{"compound": "ordered inverse spinel Zn2SnO4", "space_group": "P4_122", "system": "Co interstitial, Δμi = 0 for all elements, relative to the elemental phases", "method": "r2SCAN with HSE06 band edges", "remark": "a lower state may be missing; the guest may have taken a host atom's site; not checked against measurements", "E_form (EF at midgap) [eV]": -0.31, "equilibrium charge state for a mid-gap Fermi level [e]": 3}
{"compound": "H interstitial near where Al2O3 meets the (0001) face of Al0.25Ga0.75N", "system": "depth 4.6 Å in amorphous Al2O3 from interface 2 (N-polar (000-1) Al0.25Ga0.75N/a-Al2O3), q = +1: bonded to 1 O, q = -1: bonded to 2 Al", "method": "hybrid DFT (HSE06)", "remark": "one site in one model; one charge is only metastable; its depth differs with its charge; this method missed its lab check", "+1/0 trap level above the Al0.25Ga0.75N valence band edge [eV]": 4.93, "energy from the +1/0 defect transition level up to the Al0.25Ga0.75N CBM [eV]": -1.22, "thermodynamic charge-state transition energy (+1/0) measured from the valence band top of amorphous Al2O3 [eV]": 5.59, "trap depth below the conduction band of amorphous Al2O3, +1/0 transition [eV]": -0.16}